Calculated properties

formula & space group & method & energy required to release solid iodine in the random phase approximation (RPA) [eV per I atom] \\
\hline
AuInI4 & I-4 & the RPA on a reaction (on r²SCAN's orbitals) & -0.14 \\